- zabuyelite (Li2CO3) in C2/c: r2SCAN meta-GGA theoretical density 2.11 g/cm^3, energy above the lowest-energy combination of other phases -231 meV per atom, energy of cohesion 5.22 eV/atom; vs lab value: density 2.11 g/cm³ (273 K)
- Be15Cu8Ga8HgTe32 in P-4: HSEsol theoretical density 5.79 g/cm^3, energy above the lowest-energy combination of other phases 18 meV per atom
- La3PtSn in Pnma: r2SCAN+rVV10 theoretical density 7.89 g/cm^3, energy above the lowest-energy combination of other phases 19 meV per atom, energy of cohesion 5.41 eV/atom, D(EF) 0.80 per eV per atom
- Cu7Al in Fm-3m: r2SCAN meta-GGA theoretical density 8.32 g/cm^3, energy above the lowest-energy combination of other phases 9 meV per atom, energy of cohesion 3.95 eV/atom, D(EF) 0.25 per eV per atom
- AlAu2Ti in Fm-3m: r2SCAN+rVV10 theoretical density 11.94 g/cm^3, energy of cohesion 4.53 eV/atom, D(EF) 0.45 per eV per atom
- InGa7Sb8 in F-43m: r2SCAN+rVV10 theoretical density 5.61 g/cm^3, energy above the lowest-energy combination of other phases 10 meV per atom, energy of cohesion 3.08 eV/atom
- Br3CaTl in Pnma: r2SCAN meta-GGA theoretical density 4.78 g/cm^3, energy above the lowest-energy combination of other phases 10 meV per atom, energy of cohesion 3.42 eV/atom
- BPdRh in P21/m: r2SCAN+rVV10 theoretical density 10.16 g/cm^3, energy above the lowest-energy combination of other phases 15 meV per atom, energy of cohesion 5.86 eV/atom, D(EF) 0.35 per eV per atom